First-principles data

MgCdCl4 [C2/m], sheet, 2 layers by PBE+D3(BJ) => VBM depth below vacuum 7.88 eV
orthorhombic TiNbO4 [Cmmm] by DFT-PBE => formation enthalpy -2.81 eV atom⁻¹
orthorhombic Mg3AlBS6 [Pmn2_1] by PBE+D3(BJ) (remark: doubtful) => orientationally averaged effective hole mass (harmonic average) 1.233 m_0
trigonal AlB3N4 [P3m1], (11-20)-oriented surface, 5.4 Å film by hybrid DFT (HSE06) => VBM depth below vacuum 6.31 eV
trigonal ordered Cd0.5Hg0.5S0.5Se0.5 [P3m1] by hybrid DFT (HSE06) => computed largest energy gap near the Fermi level 0.866 eV, computed energy separation between the highest filled and lowest empty states 0.866 eV
Al3GaO6 [R3], Zn substituting for Ga, 1 in 4 by DFT-PBE => net spin magnetic moment per cell 1 Bohr magnetons, maximum site-projected spin moment 0.114 Bohr magnetons
rock-salt KF, (110)-oriented surface, 9.4 Å film by HSE06@PBE => computed minimum direct band gap 6.640 eV; vs measured: bulk KF (rocksalt, Fm-3m): band gap = 10.9 eV (80 K, direct, Γ15(3/2)-Γ1 interband threshold, optical absorption)
MgGeN2 [P3m1] by r²SCAN+D3(BJ) => volume 11.8 Å^3/atom
chalcopyrite MgSiAs2 [I-42d], (110)-oriented surface, 8.4 Å film by DFT-PBEsol => surface energy per unit area 0.71 J m⁻²
Ga2AlN2As [P3m1], Sn substituting for Al, 1 in 4 by SCAN => average DOS within approximately ±0.4 eV of the Fermi level 0.159 states/eV per atom
trigonal FeCoNi [P3m1] by DFT-PBE => cell parameter a 2.501 Å, unit cell dimension c 6.204 Å, D_calc 8.575 g/cm^3, average nearest-neighbor distance 2.501 Å, shortest interatomic distance d_min 2.501 Å
tetragonal Mn3Ga, neutral manganese vacancy (site 1 of 2), 32-atom cell by DFT-PBEsol => average DOS within approximately ±0.4 eV of the Fermi level 0.904 states/eV per atom, electron spin polarization in an energy window around E_F -36.75 %, net spin magnetic moment per cell 10.54 Bohr magnetons, maximum site-projected spin moment 2.642 Bohr magnetons
rhombohedral ordered Sn0.5Ge1.5SiN4 [R3m], neutral tin on the silicon site (4-fold site), 28-atom cell by DFT-PBEsol => average outward displacement of the defect's nearest neighbors 0.173 Å, displacement d_max of the most displaced host atom 0.212 Å
Sn2SSe3 [Pm] by PBE+D3 => volume 25.9 Å^3/atom
SrLaFe2O6 [R32] by HSEsol => maximum site-projected spin moment 3.701 Bohr magnetons
hexagonal InAlO3 [P6_3/mmc], (10-10)-oriented surface, 5.6 Å film by DFT (LDA) (remark: doubtful: it includes the strain energy of another functional's geometry) => surface energy per unit area 1.10 J m⁻²
monoclinic ordered Cd0.25Hg0.25Zn0.5S [Cm] by Stillinger-Weber (force field) => isotropic shear modulus μ (Hill approximation) 32.73 GPa, Young's modulus E in the Hill approximation 86.75 GPa, Poisson's ratio from the Hill-averaged bulk and shear moduli 0.326, polycrystalline longitudinal elastic wave velocity v_l 4.868 km s⁻¹, speed of sound (shear waves, polycrystal) 2.476 km s⁻¹, Debye temperature from elastic constants 293.8 K
monoclinic Hf3SnZr4S16 [C2/m] by DFT (LDA) (remark: doubtful: it includes the strain energy of another functional's geometry) => formation enthalpy -1.52 eV atom⁻¹
trigonal LaLuO3 [P3m1], (11-20)-oriented surface, 5.6 Å film by HSE06@PBE => computed bandgap 4.13 eV; vs measured: bulk LaLuO3 (perovskite, Pnma): optical gap = 5.6 eV
tetragonal ordered BaHf0.5Zr0.5O3 [P4/mmm], substitutional nitrogen impurity at the oxygen site (next to 1 Hf and 1 Zr), 8.33% N by DFT-PBE => net spin magnetic moment per cell 1 Bohr magnetons, maximum site-projected spin moment 0.773 Bohr magnetons
orthorhombic PtNiGeSi [Pmn2_1], substitutional lead impurity at the platinum site, 1 in 8 by DFT-PBEsol => cell parameter a 3.520 Å, lattice parameter b 5.652 Å, unit cell dimension c 5.855 Å, average of the 10 shortest interatomic distances from the doping site 2.804 Å, change in cell volume per atom 3.441 %
tetragonal Ti2VN3 [I4/mmm], (001)-oriented surface, 6.3 Å film by DFT-PBEsol => surface energy per unit area 1.22 J m⁻²
tetragonal BaAu2O4 [I4_1/a] by B3LYP => computed bandgap 3.28 eV
rhombohedral IrCuAl4 [R-3m], (11-20)-oriented surface, 8.3 Å film by DFT-PBE => E_vac − E_F 4.48 eV
cubic AlSb [F-43m], neutral aluminum vacancy, 32-atom cell by DFT-PBEsol (remark: doubtful: the moment doesn't fit the electron count, so bands are partly filled on this k-mesh) => net spin magnetic moment per cell 1.887 Bohr magnetons, maximum site-projected spin moment 0.119 Bohr magnetons
orthorhombic ordered SnS0.5Se0.5 [Pmc2_1], nanosheet, 1 layer by rev-vdW-DF2 => VBM depth below vacuum 4.63 eV
trigonal YSc2N3 [P-3m1], (10-10)-oriented surface, 11.2 Å film by DFT (LDA) => E_vac − E_F 3.85 eV
Li3PSe4 [I-42m], (100) surface, 8.9 Å film by DFT-PBE => electron affinity (EA) 4.16 eV
cubic ZrTa3C4 [Pm-3m] by r²SCAN+D3(BJ)-ATM => volume 11.4 Å^3/atom
inverse Heusler Mn2CoAl by PBE+D2 (remark: doubtful) => magnetic moment per atom 0.50 μB/atom; vs measured: saturation moment per atom = 0.5 μB (inverse Heusler)
monoclinic Ge2Sb2Te5 [Cm], (010)-oriented surface, 9.0 Å film by AM05 (remark: doubtful: it includes the strain energy of another functional's geometry) => surface energy per unit area 0.21 J m⁻²
fcc Pd by TPSS (remark: doubtful) => average DOS within approximately ±0.4 eV of the Fermi level 1.590 states/eV per atom